Computed values

Crystal & Symmetry & Theory & Wavelength of the dip in R(λ) [nm] & Minimum reflectance of the dip [%] \\
\hline
Ag₅Zn₄Ga & P4/mmm & DFT-r2SCAN & 470 & 65 \\
HfMoC₂ & R3m & DFT-r2SCAN & 470 & 45 \\
Y2ScHf3N6 & C2/m & DFT-r2SCAN & 470 & 1 \\
Nb₂RhAu & P4/mmm & DFT-r2SCAN & 420 & 52 \\
CaAg₄Al₄ & I4/m & DFT-r2SCAN & 460 & 59 \\
Sc4Rh3Ge & Pmmm & DFT-r2SCAN & 470 & 34 \\
MnRhS₄ & P2₁/c & DFT-r2SCAN & 490 & 41 \\
SrGa₄Sn₂ & C2/c & DFT-r2SCAN & 490 & 66 \\